First-principles data

At the transition-state theory on r2SCAN+rVV10 (no better than guessing on published processes) level, the initial uptake of RuO4 after the inhibitor 2,2,6,6-tetramethyl-3,5-heptanedione (enol) (100 Pa; a full layer wherever it stays) on bare ruthenium(0001) versus amorphous SiO2, OH coverage 4.1 nm⁻² (precursor gas at 10 Pa) (remark: this method missed its lab check on sticking probabilities; first steps on ideal surfaces, not a film's selectivity; one patch of a glass that a learned potential made; the slab has a lower form; this approach missed its lab check on selectivity; uptake on Ru(0001) is rough; uptake on SiO2 may be too low) shows a log10[uptake rate on Ru(0001) / uptake rate on SiO2] at 250 °C of 5.8.

According to LAK with a full core hole on r2SCAN geometries, an O atom (neighbours Zn at 1.99 Å (which has 4 O), Ga at 2.10 Å (6 O), In at 2.16 Å (6 O), In at 2.23 Å (5 O)) in amorphous multicomponent oxide with In, Ga and Zn cations in a mole ratio of 4:1:1 (defect-free quenched configuration #4, spectral broadening 1 eV, measured ZnO peak used as the energy calibration standard) (remark: such values missed their lab check; a learned potential made the glass) has a leading-edge position of the O K-edge XAS at σ_abs = 0.25 Mb of 531.67 eV, a center of gravity of the O K-edge absorption from 528 to 548 eV of 538.16 eV, a photon energy of the 1st of 2 absorption maxima at the oxygen K edge of 534.3 eV and an absorption peak position E_peak at the O K edge (peak 2 of 2) of 539.7 eV.

According to ωB97M-V//ωB97X-D3(BJ), gaseous Ru(CO)3(PF3) (name: tricarbonyl(trifluorophosphine)ruthenium) has a proportion of the added electron's orbital lying outside the occupied shells of the free atoms at the optimized anion geometry of 8 % and an rms radius of the added electron's orbital at the anion equilibrium geometry of 2.1 angstrom.

According to r²SCAN, diffusion of interstitial H in cubic boron nitride (path: the lowest for long-range travel, charge -1) (remark: not checked against measurements) has a lowest principal value of the elastic dipole difference, saddle point minus orientation-averaged ground state (positive = expansive) of -12.8 eV, a ΔP2 (ΔP1 ≤ ΔP2 ≤ ΔP3), principal values of the saddle-point elastic dipole minus the orientation-averaged ground-state dipole, positive = expansive of -2.1 eV and a largest principal value of the saddle-point elastic dipole tensor relative to the orientationally averaged ground-state dipole tensor (positive for lattice expansion) of 29.8 eV.